Calculated properties

compound  space group  system  experiment  theory  remark  result
CN_Se defect in free-standing single-layer 2H-MoSe2  -  -  -  r2SCAN+rVV10  such values missed their lab check  (+/0) thermodynamic transition level above the valence band edge 0.71 eV; (+/0) thermodynamic transition level below the conduction band edge 0.86 eV; CTL (+1/0) w.r.t. vacuum -4.87 eV; (0/-) thermodynamic transition level above the valence band edge 1.46 eV; (0/-) thermodynamic transition level below the conduction band edge 0.11 eV; CTL (0/-1) w.r.t. vacuum -4.12 eV
cuprite (cuprous oxide)  -  substitutional Zn on the Cu site (ZnCu), lowest-energy configuration for each charge state  -  HSE  not checked against measurements  (+/0) thermodynamic transition level above the valence band edge 1.38 eV; ∂(ε(+1/0) − E_VBM)/∂P 4 meV/GPa; pressure coefficient of the energy separation from the (+1/0) level up to the CBM 19 meV/GPa
substitutional Al on the Hf site in freestanding 1T-HfS2 monolayer  -  -  -  rev-vdW-DF2  depends on the cell's size; a carrier spreads over the cell; one charge is never the lowest in HSE06 (negative U); such values missed their lab check  (+/0) thermodynamic transition level above the valence band edge -0.47 eV; (+/0) thermodynamic transition level below the conduction band edge 1.69 eV; CTL (+1/0) w.r.t. vacuum -6.99 eV; (0/-) thermodynamic transition level above the valence band edge 0.22 eV; (0/-) thermodynamic transition level below the conduction band edge 1.00 eV; CTL (0/-1) w.r.t. vacuum -6.30 eV
4H-silicon carbide  -  substitutional B on the Si site (BSi), lowest-energy configuration for each charge state  SiC (4H, P63mc): defect level above the valence band = 285 meV, or 0.285 eV (for B, acceptor)  HSEsol  not checked against measurements  (0/-) thermodynamic transition level above the valence band edge 0.26 eV; ∂(ε(0/-1) − E_VBM)/∂P -10 meV/GPa; pressure coefficient of the energy separation from the (0/-1) level up to the CBM 12 meV/GPa
Mo-substitutional Cu in freestanding ML 2H-MoTe2  -  -  -  dielectric-dependent range-separated hybrid r2SCAN  such values missed their lab check  (0/-) thermodynamic transition level above the valence band edge 1.09 eV; (0/-) thermodynamic transition level below the conduction band edge 0.81 eV; CTL (0/-1) w.r.t. vacuum -4.31 eV
interstitial oxygen in amorphous indium gallium zinc oxide (In:Ga:Zn = 5:1:3)  -  at a site where it rests at charge 0 as a peroxide ion, with O bonded to Ga at 2.03 Å, Zn at 2.14 Å, In at 2.37 Å, and O bonded to Zn at 2.13 Å, Zn at 2.21 Å, In at 2.31 Å  -  HSE  a learned potential made the glass; not checked against measurements, and a related check on crystals missed; one site in one model  (0/2-) thermodynamic transition level above the valence band edge 1.50 eV
fluorite calcium fluoride  -  substitutional Si on the Ca site (SiCa)  -  G0W0 from r2SCAN + r2SCAN relaxation energies  a charge may not be stable; an unsure finite-size correction; the host's gap may be too narrow; not converged with the cell's size; not checked against measurements  (3-/4-) thermodynamic transition level above the valence band edge 10.86 eV
carbon (C)  #227  Fe substitutional (FeC)  -  r2SCAN with HSE06 band edges  less sure for a partly filled d or f shell; the host's gap may be too narrow; this method missed its lab check  (+/0) thermodynamic transition level above the valence band edge 0.49 eV; (+/0) thermodynamic transition level below the conduction band edge 4.80 eV; (0/-) thermodynamic transition level above the valence band edge 4.20 eV; (0/-) thermodynamic transition level below the conduction band edge 1.10 eV
HZO (HfZrO4)  #2  Fe interstitial (Fe_i), atomically ordered alloy  -  HSE  a lower state may be missing; less sure for a partly filled d or f shell; the host's gap may be too narrow; this method missed its lab check  (3+/2+) thermodynamic transition level above the valence band edge 1.88 eV; (3+/2+) thermodynamic transition level below the conduction band edge 3.57 eV; (2+/+) thermodynamic transition level above the valence band edge 3.43 eV; (2+/+) thermodynamic transition level below the conduction band edge 2.02 eV; (+/0) thermodynamic transition level above the valence band edge 4.61 eV; (+/0) thermodynamic transition level below the conduction band edge 0.84 eV
cubic BAs  F-43m  C on B's site  -  HSE  this method missed its lab check  (+/0) thermodynamic transition level above the valence band edge 1.55 eV; (+/0) thermodynamic transition level below the conduction band edge 0.28 eV
one Ga interstitial in organosilicate glass (SiCOH) with one CH3 per Si  -  averaged over cells with only the lowest-energy site of each counted  -  HSE06 on r2SCAN geometries  not checked against measurements; the glass is a bond-switching model; inside a band  (2+/+) thermodynamic transition level above the valence band edge -0.01 eV
alpha-silicon nitride  -  substitutional Br on the N site (BrN), substitutional on Wyckoff letter c (multiplicity 6), silicon coordination number 3, mean neighbour distance 1.73 Å  -  r2SCAN with HSE06 band edges  the host's gap may be too narrow  (2+/0) thermodynamic transition level above the valence band edge 3.02 eV; (2+/0) thermodynamic transition level below the conduction band edge 3.12 eV; (0/-) thermodynamic transition level above the valence band edge 3.63 eV; (0/-) thermodynamic transition level below the conduction band edge 2.50 eV; (-/2-) thermodynamic transition level above the valence band edge 3.99 eV; (-/2-) thermodynamic transition level below the conduction band edge 2.14 eV
wurtzite GaN  P63mc  Sb on N's site, net spin 2 μB at charge +2 and 1 μB at charge +1  -  HISS  the spin is unsure; this method missed its lab check  (2+/+) thermodynamic transition level above the valence band edge 0.77 eV; (2+/+) thermodynamic transition level below the conduction band edge 3.29 eV
h-BN (monolayer, free-standing), defect: In_N  -  -  -  r2SCAN+rVV10  such values missed their lab check  (+/0) thermodynamic transition level above the valence band edge 1.25 eV; CTL (+1/0) w.r.t. vacuum -4.79 eV; (0/-) thermodynamic transition level above the valence band edge 4.22 eV; CTL (0/-1) w.r.t. vacuum -1.82 eV
HfO2  P42/nmc  Sc on Hf's site  -  HSE  less sure for a partly filled d or f shell; the host's gap may be too narrow; not checked against measurements  (+/-) thermodynamic transition level above the valence band edge 1.46 eV; (+/-) thermodynamic transition level below the conduction band edge 4.85 eV
α-quartz SiO2  P3221  interstitial O, in its lowest form at each charge  -  HSE  not checked against measurements  (0/-) thermodynamic transition level above the valence band edge 4.19 eV; ∂(ε(0/-1) − E_VBM)/∂P -53 meV/GPa; pressure coefficient of the energy separation from the (0/-1) level up to the CBM 158 meV/GPa
InAl7N8  #8  substitutional H on the N site (HN), ordered alloy, 4b site with 3 Al and 1 In nearest neighbors at an average distance of 1.92 Å  -  G0W0 from r2SCAN + r2SCAN relaxation energies  the host's gap may be too narrow; not converged with the cell's size; not checked against measurements  (2+/0) thermodynamic transition level above the valence band edge 2.71 eV
cubic scandium oxide  -  C interstitial (C_i)  -  r2SCAN with HSE06 band edges  a lower state may be missing; an unsure finite-size correction; the host's gap may be too narrow  (4+/2+) thermodynamic transition level above the valence band edge 2.45 eV; (4+/2+) thermodynamic transition level below the conduction band edge 3.24 eV
IGZO (InGaZnO4)  #10  substitutional W on the In site (WIn), ordered cations, ground-state configuration in each charge state  -  DD-r2SCAN  not checked against measurements  (2+/+) thermodynamic transition level above the valence band edge 3.02 eV; ∂(ε(+2/+1) − E_VBM)/∂P -18 meV/GPa; pressure coefficient of the energy separation from the (+2/+1) level up to the CBM 41 meV/GPa
monoclinic zirconia  #14  Mn interstitial (Mn_i)  -  DD-RSH-CAM  a lower state may be missing; less sure for a partly filled d or f shell; this method missed its lab check  (3+/2+) thermodynamic transition level above the valence band edge 3.42 eV; (3+/2+) thermodynamic transition level below the conduction band edge 2.87 eV; (2+/+) thermodynamic transition level above the valence band edge 4.32 eV; (2+/+) thermodynamic transition level below the conduction band edge 1.97 eV; (+/0) thermodynamic transition level above the valence band edge 5.31 eV; (+/0) thermodynamic transition level below the conduction band edge 0.98 eV
interstitial O in amorphous In-Ga oxide (In:Ga = 1:5)  -  at a site where it rests at charge 0 as a peroxide ion, with O bonded to Ga at 1.91 Å, Ga at 2.04 Å, and O bonded to Ga at 2.08 Å, Ga at 2.21 Å  -  HSE  a learned potential made the glass; not checked against measurements, and a related check on crystals missed; one site in one model; includes a lasting rearrangement of the glass  (0/2-) thermodynamic transition level above the valence band edge 2.00 eV
tetragonal rutile tin dioxide  -  substitutional F on the O site next to a Sn vacancy defect (FO–VSn), lowest-energy configuration for each charge state  -  r²SCAN  not checked against measurements  (2-/3-) thermodynamic transition level above the valence band edge 1.27 eV; ∂(ε(-2/-3) − E_VBM)/∂P 10 meV/GPa; pressure coefficient of the energy separation from the (-2/-3) level up to the CBM 44 meV/GPa
2% biaxially tensile-strained free-standing ML 2H-WS2 containing one N_S defect  -  -  -  HSE  such values missed their lab check  (+/0) thermodynamic transition level above the valence band edge -0.08 eV; (+/0) thermodynamic transition level below the conduction band edge 1.96 eV; CTL (+1/0) w.r.t. vacuum -6.11 eV; (0/-) thermodynamic transition level above the valence band edge 0.94 eV; (0/-) thermodynamic transition level below the conduction band edge 0.93 eV; CTL (0/-1) w.r.t. vacuum -5.08 eV
zincblende GeSi  -  substitutional Br on the Ge site (BrGe)  -  HSE  a lower state may be missing  (+/0) thermodynamic transition level above the valence band edge 0.73 eV; (+/0) thermodynamic transition level below the conduction band edge 0.36 eV